DFT (r2SCAN) run on TlYbS2 (space group R-3m), neutral S vacancy, 28-atom cell, from the pure elements finished: formation energy E_f = 0.73 eV
r²SCAN+D3(BJ)+SOC run on Hf2PdH2 (space group I4/mmm), neutral H vacancy, 25-atom cell finished: density of electronic states g(E) within roughly 0.4 eV on either side of the Fermi level = 0.595 states/eV per atom
r²SCAN+rVV10 run on 1T-PtSe2 (space group P-3m1), Re substituting for Pt, 1 in 9 (remark: doubtful) finished: maximum site-projected spin moment = 1.943 μB
optB88-vdW run on antifluorite Mg2Ge (space group Fm-3m, #225), Nb atom occupying a Mg lattice site, substituted fraction x = 1/32 (remark: doubtful: the moment doesn't fit the electron count, so bands are partly filled on this k-mesh) finished: net spin magnetisation per cell = 1.682 μB, maximum site-projected spin moment = 0.939 μB
hybrid DFT (HSE06) run on cubic Cs2TlRuF6(1 1 0) (space group Fm-3m, #225), 13.0-Å-thick slab finished: computed VBM–CBM gap = 2.26 eV
DFT (r2SCAN) run on cubic Ra2TlTaO6 (space group Fm-3m, #225), Sn atom occupying a Tl lattice site, substituted fraction x = 1/4 finished: computed largest energy gap near the Fermi level = 2.356 eV, computed electronic gap between occupied and empty levels = 0.000 eV
rSCAN run on hexagonal LiBaSb (space group P63/mmc, #194), Zn atom occupying a Li lattice site, substituted fraction x = 1/8 (remark: doubtful: it includes the strain energy of another functional's geometry) finished: ΔE_sub = 1.37 eV
r²SCAN+D3(BJ) run on trigonal Hf2TaS4Te2 (space group P3m1, #156) finished: length of lattice vector a = 3.640 Å, lattice parameter c = 18.71 Å
mBEEF run on Ti2FePt (space group P4/mmm), (110) surface, 8.1 Å film (remark: doubtful: it includes the strain energy of another functional's geometry) finished: surface energy γ = 2.21 J/m²
TM run on rhombohedral Mg4Ag3 (space group R-3, #148), neutral antisite Mg on the Ag sublattice, cell size N_atoms = 28 (remark: doubtful) finished: density of electronic states g(E) within roughly 0.4 eV on either side of the Fermi level = 0.322 states/eV per atom
BEEF-vdW run on SnGeTe3 (space group P-31m), sheet, 3 layers finished: cleaving energy = 0.22 J/m²
BEEF-vdW run on hexagonal YNi4Ga6 (space group P-6m2, #187), neutral Ni vacancy (9-fold site), 33-atom supercell, elemental reference states (remark: doubtful: it includes the strain energy of another functional's geometry) finished: formation energy E_f = 0.57 eV
DFT (r2SCAN) run on tetragonal Cs2NbClI5 (space group I4mm, #107), Br atom occupying a Cl lattice site, substituted fraction x = 1/4 finished: density of electronic states g(E) within roughly 0.4 eV on either side of the Fermi level = 0.785 states/eV per atom
hybrid DFT (HSE06) run on MgLaCuGa2 (space group I-4m2), (100) surface, 8.5 Å film finished: workfunction = 3.08 eV
DFT (PBEsol) run on monoclinic RbGeF2Cl(0 1 0) (space group P21/m, #11), 9.0-Å-thick slab finished: computed VBM–CBM gap = 3.20 eV
DFT (r2SCAN) run on tetragonal PuIn (space group P4/mmm, #123) finished: density of electronic states g(E) within roughly 0.2 eV on either side of the Fermi level = 1.778 states/eV per atom, average electron speed at the Fermi level = 2.305 10⁵ m/s, spin polarization around the Fermi energy = 74.91 %, maximum site-projected spin moment = 5.372 μB
SOGGA run on monoclinic Pd2Co2Ni2SiGe2 (space group Pm, #6) finished: volume per atom = 12.3 Å3/atom
BEEF-vdW run on IrO2 (space group Pa-3), Br substituting for O, 12.5% Br finished: density of electronic states g(E) within roughly 0.4 eV on either side of the Fermi level = 0.648 states/eV per atom
DFT (r2SCAN) run on tetragonal LaRhPdGa2(1 0 0) (space group P4/nmm, #129), 8.7-Å-thick slab finished: average nearest-neighbor distance ⟨d_NN⟩ = 2.576 Å, distance between the top and bottom atomic planes of the slab = 6.864 Å, smallest interatomic separation = 2.422 Å
r²SCAN+SOC run on Ti5In (space group P-62m), (10-10) surface, 13.1 Å film finished: workfunction = 3.08 eV
DFT (r2SCAN) run on IrPTe (space group Pca21), Se substituting for P, 1 in 8 finished: computed largest energy gap near the Fermi level = 0.667 eV, computed electronic gap between occupied and empty levels = 0.000 eV
DFT (PBEsol) run on ZrS3, Cl atom occupying a S lattice site (3-fold site) in a sheet, 16.7% Cl-doped finished: computed electronic gap between occupied and empty levels = 0.000 eV
r²SCAN+rVV10 run on CoNi2Al2 (space group R-3m), (0001) surface, 9.7 Å film finished: density of electronic states g(E) within roughly 0.2 eV on either side of the Fermi level = 0.677 states/eV per atom, spin polarization around the Fermi energy = -2.42 %, maximum site-projected spin moment = 1.276 μB
HSE06@PBE run on monoclinic BaWO4 (space group C2/c, #15) finished: computed largest energy gap near the Fermi level = 6.477 eV, computed electronic gap between occupied and empty levels = 6.477 eV
r²SCAN+rVV10 run on tetragonal HgZnSn2Sb4 (space group I-4, #82), Fe atom occupying a Sn lattice site (site 2 of 2), substituted fraction x = 1/8 finished: ΔE_sub = 1.43 eV
DFT (PBEsol) run on CuCdAlTe3 (space group Cm), (010) surface, 8.7 Å film finished: IP = 4.99 eV
DFT (PBEsol) run on rhombohedral SrMg2Zn2In2(11-20) (space group R-3m, #166), 11.5-Å-thick slab (remark: doubtful) finished: density of electronic states g(E) within roughly 0.2 eV on either side of the Fermi level = 0.472 states/eV per atom
r²SCAN+SOC run on tetragonal MoIr5Al4 (space group P4/mmm, #123), neutral antisite Al on the Mo sublattice, 40-atom supercell, elemental reference states (remark: doubtful: it includes the strain energy of another functional's geometry) finished: formation energy E_f = -0.12 eV
MS1 run on orthorhombic TlF(0 1 0) (space group Pmmn, #59), 17.8-Å-thick slab finished: computed VBM–CBM gap = 3.37 eV
PBEsol+DMFT run on monoclinic Ti4MoBi(1 1 0) (space group C2/m, #12), 12.9-Å-thick slab finished: max. long-lived d moment (PM state) = 0.407 μB, largest instantaneous d-shell moment m_inst = 1.769 μB, quasiparticle mass renormalization = 1.227
PET-OMAD-S (machine-learned potential) run on hexagonal YRh2Sn (space group P63/mmc, #194) finished: bulk modulus B_0 = 127 GPa
hybrid DFT (HSE06) run on Sr2AlNbO6 (space group Fm-3m), Sb substituting for Nb, 1 in 4 finished: computed largest energy gap near the Fermi level = 4.584 eV, computed electronic gap between occupied and empty levels = 4.584 eV